Calculated properties

When a Ga atom (bonded to 5 O; to 4 O without the defect; 2.51 Å from the defect) at interstitial H (charge -1; as a hydroxyl; nearest metals Zn at 2.1 Å, Ga at 2.3 Å, Ga at 2.5 Å, In at 2.9 Å and In at 3.2 Å) in amorphous InGaZnO₄ generated with a cooling rate of 270 K/ps is calculated with HSE06 on r²SCAN geometries (remark: such values missed their lab check; a learned potential made the glass; metals trap two of the electrons, and in HSE06 such forms are almost never as stable as charge +1; includes a lasting rearrangement of the glass), the ⁷¹Ga quadrupole coupling constant (C_Q) is -17.4 MHz.